When one He atom in amorphous SiOCN with 11% H (modelled as Si40O40N18C10H14) (at one cell's lowest site, centred 2.69 Å from the nearest atom of the undisturbed glass, closest contact He to H 2.69 Å) is calculated with rev-vdW-DF2 on r²SCAN+rVV10 geometries (remark: not checked against measurements; the glass is a bond-switching model), the gas insertion energy E_ins (w.r.t. the free gas, negative for binding) is -0.05 eV.
When lone Ca atom on a substrate-free pristine 1T-PtSe2 single layer is calculated with HSE06+rVV10 on r²SCAN+rVV10 geometries (remark: not checked against measurements; may not be converged), the barrier to cross the sheet from its landing position is 2.81 eV.
We ran RPBE on r²SCAN+rVV10 geometries on one Na atom on free-standing pristine monolayer 1H-MoSe2 (remark: not checked against measurements) and found that its barrier to cross the sheet from its landing position is 5.74 eV.
When the dissociation of adsorbed AlO into adsorbed Al and O on Mo(321) is calculated with harmonic transition-state theory on RPBE//rev-vdW-DF2, the log₁₀ of the forward rate constant kf (s⁻¹) at 200 °C is 3.6, the log₁₀ of the forward rate constant kf (s⁻¹) at 300 °C is 5.3, the log₁₀ of the forward rate constant kf (s⁻¹) at 400 °C is 6.4 and the common logarithm of the rate constant of the back reaction in s⁻¹ per site, at 300 °C and unit coverages is 6.8.
When P on Si's site in alpha-quartz SiO2 (P3221) (net spin 1 μB at charge 0 and 0 μB at charge -1, in a metastable form at charge 0) is calculated with DD-r²SCAN (remark: one charge is never the lowest (negative U); such values missed their lab check), the Franck–Condon relaxation energy in charge state 0 after a vertical transition from charge state -1 is 3.93 eV and the Franck–Condon relaxation energy in charge state -1 after a vertical transition from charge state 0 is 2.59 eV.
We ran B2GP-PLYP-D3(BJ)//ωB97X-D3(BJ) on the gas-phase dissociative ionization e⁻ + ZrCl(OMe)2 → Zr(OMe)2 + Cl⁺ + 2 e⁻ (remark: not checked against measurements; a ground state's spin is unsure) and found that its thermochemical threshold at 0 K is 18.41 eV.
When an O atom (bonded to 1 In, 1 Ga and 1 Zn; 2.90 Å from the defect) at an O vacancy holding one H (charge +1; as H on metal; the missing O was bonded to 2 In, 1 Ga and 1 Zn; nearest metals Ga at 1.7 Å, Zn at 2.0 Å, In at 2.6 Å, In at 2.9 Å and Ga at 3.2 Å) in amorphous InGaZnO4 with a low mass density of 5.53 g cm⁻³ is calculated with DFT-r2SCAN (remark: not checked against measurements; a learned potential made the glass; without the cell's charged background, about 0.2 eV higher per unit of positive charge; with the core hole its sign may differ), the initial-state O 1s binding energy relative to the average for oxygen in the defect-free film is 0.10 eV and the initial-state chemical shift of the O 1s XPS binding energy from the same atom's defect-free value is 0.35 eV.
We ran transition-state theory on optB88-vdW//r²SCAN+rVV10 on the reaction Ru(tmm)(CO)3 → Ru(tmm)(CO)2* + CO (Ru(tmm)(CO)3 = tricarbonyl(trimethylenemethane)ruthenium) at a full inhibitor layer of butylphosphonic acid (bound by BuPO3H2 + H* → PC4H10O3* + H2; 5.1 per nm²) on H/Si(100)-(2×1) at one H per dimer atom (1.18 nm² cell, gas at 10 Pa) (remark: not checked against measurements; a surface atom is drawn up, over an unknown barrier; from a constrained structure, not a true saddle; its electronic state is in doubt; other bonds change too; the final products' energy is unknown; with estimated vibrations) and found that its log10 of the net turnover frequency in s⁻¹ at 150 °C, neglecting competing reactions is -55.0, its log10 of the net turnover frequency in s⁻¹ at 250 °C, neglecting competing reactions is -44.4 and its log10 of the net turnover frequency in s⁻¹ at 350 °C, neglecting competing reactions is -37.1.